At the r2SCAN level, polar orthorhombic HfO₂ in Pca2₁ (sheared by +3.6% between the [100] and [010] axes) shows a lowest Γ-point phonon frequency excluding acoustic modes (imaginary reported as negative) of 117.8 cm-1, a direction-averaged optical dielectric constant of 4.701 and an orientationally averaged refractive index in the long-wavelength limit of 2.168. As measured, unstrained HfO2 (phase not stated) has an electronic permittivity of 4 (from refractive index squared) and a refractive index of 1.95 (infrared). At the r2SCAN level, MoVW₂C₄ in R3m (using the Ti₂VMoC₄ cell parameters) shows a density of electronic states g(E) within roughly 0.2 eV on either side of the Fermi level of 0.531 states/eV per atom. According to LDA, ordered Hg₀.₂₅Mg₀.₇₅S in R3m has a CBM effective mass of 0.18 m0. At the PBEsol level, ZrPd3 in I4/mmm shows a density of electronic states g(E) within roughly 0.2 eV on either side of the Fermi level of 0.382 states/eV per atom, an average Fermi velocity of 4.787 10⁵ m/s, a Hill shear modulus of 78.91 GPa, an isotropic Young's modulus in the Voigt–Reuss–Hill (VRH) scheme of 208.2 GPa, a single-crystal elastic constant C11 of 254.1 GPa and a single-crystal elastic constant C12 of 160.5 GPa. According to PET-OMat-S (machine-learned potential), InAu₅ in C2/m has a lowest Γ-point phonon frequency excluding acoustic modes (imaginary reported as negative) of 41.51 cm-1. According to LDA, Pt₂S₂SeTe in Pm has a density of electronic states g(E) within roughly 0.2 eV on either side of the Fermi level of 0.249 states/eV per atom. According to WC, Sn₃SSeTe in P3m1 has a computed energy gap of 0.00 eV. At the optB86b-vdW level, Ti₂S₃ in R3̄m shows a formation enthalpy of -1.50 eV/atom. At the HSE06 level, Al₂Ta in P4/nmm (remark: doubtful: it includes the strain energy of another functional's geometry) shows a formation enthalpy of 0.25 eV/atom. According to PBEsol, Zn₃Cd₃SeTe₅ in P3m1 has a bulk modulus of 46 GPa. According to r2SCAN, AgRhGeS4 in Imma has a formation enthalpy of -0.50 eV/atom. At the PET-OMAD-S (machine-learned potential) level, SnAlCuSe₄ in I4̄ (+1% biaxial strain parallel to (001)) shows a strain energy per atom of 0.704 meV per atom and an average in-plane stress (σ_xx + σ_yy)/2 (tensile > 0) of 0.451 GPa.